Q: What does r2SCAN molecular dynamics give for the recoil ejection of SiCl from the surface of Si0.5Ge0.5(100)-(2×1) fully H-terminated on the dimers, with 4.9 Cl per nm² on former H sites (one run with SiCl recoiling as a unit at an initial 7.965 eV along the outward normal, bound to the surface by 3 Si–Ge bonds, its Si starting 2.03 Å below the uppermost atom, 1.22 nm² supercell at 0 K)?
A: The spin magnetic moment within the atom-centered spheres of the SiCl at 12.22 fs into the trajectory is 0.00 μB, the spin magnetic moment within the atom-centered spheres of the SiCl at 23.82 fs into the trajectory is 0.00 μB, the spin magnetic moment within the atom-centered spheres of the SiCl at 36.7 fs into the trajectory is 0.00 μB, the spin magnetic moment within the atom-centered spheres of the SiCl at 54.3 fs into the trajectory is 0.07 μB, the spin magnetic moment within the atom-centered spheres of the SiCl at 74.1 fs into the trajectory is 0.00 μB and the spin magnetic moment within the atom-centered spheres of the SiCl at 96.1 fs into the trajectory is 0.00 μB.